First-principles data

formula	system	theory	remark	ΔBE(Ga 2p) relative to the Ga mean in the defect-free film [eV]
amorphous In-Ga oxide (In:Ga = 1:5)	Ga atom (with a share of the trapped electrons; neighbours O at 1.91, 1.92 and 1.96 Å; nearest metal Ga at 2.48 Å; 1.51 Å from the defect) at an O vacancy (charge 0; the missing O was bonded to 3 Ga; nearest metals Ga at 1.5 Å, Ga at 1.5 Å, Ga at 3.4 Å, Ga at 3.7 Å and Ga at 3.7 Å)	r²SCAN ΔSCF	not checked against measurements; a learned potential made the glass; includes a lasting rearrangement of the glass	-0.44